Computed values

## single Sb atom adsorbed at the B step edge (triangular microfacet) of Al(111)
r2SCAN+rVV10 results
remark: this method missed its lab check on barriers
activation energy for adatom hopping on the upper terrace: 0.197 eV
hop barrier for an adatom attached at the step's foot, moving along the step: 0.526 eV
activation energy for hopping down over the step edge, starting at the upper edge: 0.453 eV
ESB for a descending hop (descent transition state relative to terrace transition state): 0.080 eV